Hf₄C₂BiSe (space group P6̄m2)
functional: DFT (r2SCAN)
remark: metallic, and in good metals electrons carry most of the heat
ratio of bulk to shear moduli (K/G): 1.82
longitudinal speed of sound: 4.56 km/s
v_t: 2.57 km/s
v_m: 2.86 km/s
θ_D: 331 K
glass limit of κ_lat: 0.82 W m⁻¹ K⁻¹